compound & symmetry & system & measured & method & calculated band gap [eV] \\
\hline
trigonal Cs$_2$Y$_2$S$_3$Te & P3m1, no. 156 & -4.5% biaxial strain in (0001), no Poisson relaxation & - & r²SCAN & 0.75 \\
monoclinic NiPtCu$_8$ & P2/m, no. 10 & - & - & HSE06 & 0.00 \\
tetragonal tungstic oxide & P4/nmm, no. 129 & -3.6% biaxial strain in (100), no Poisson relaxation & unstrained WO3 (phase not stated): band gap = 2.8 eV (orthorhombic) & rev-vdW-DF2 & 0.53 \\
triclinic V$_2$O$_5$ (vanadia) & P-1, no. 2 & - & V2O5 (Pmmn): band gap = 2.2 eV (indirect) & evGW0@r2SCAN & 4.18 \\